DFT results

NbScBa$_2$O$_6$ (space group No. 123), +2% uniaxial strain along [110]; r2SCAN meta-GGA; mean strain normal to the load axis: -0.471 %
MoCo (space group No. 221), on the lattice of WMo; GGA-PBEsol; DOS within ~0.2 eV of E$_F$: 1.451 states/eV per atom; spin polarization ratio near the Fermi energy: -13.37 %; maximum spin magnetic moment on a single atom: 1.792 μ_B
CoMn3Te4 (space group P-3m1); PET-OMat-S (machine-learned potential) (remark: not the ground state); C44: 29.92 GPa
AlScYN$_3$ (space group No. 44); r2SCAN meta-GGA; ΔE$_f$: -1.68 eV per atom
W$_4$Ta (space group No. 12), -2.4% biaxial strain in the (001) plane; PET-OMat-S (machine-learned potential); strain energy: 25.22 meV/atom; ⟨σ$_∥$⟩ (tension positive): -10.47 GPa
GaCuSeTe (space group No. 123); r2SCAN meta-GGA; volume: 20.5 Å3/atom
rock-salt BaS (space group Fm-3m); GGA-PBE; computed direct band gap: 2.344 eV; vs observed: smallest direct gap = 3.94 eV (NaCl structure, 2 K, at X)
ordered Al$_{0.25}$Ga$_{0.75}$Sb$_{0.75}$As$_{0.25}$ (space group No. 8); HSE06+D4; computed direct band gap: 0.492 eV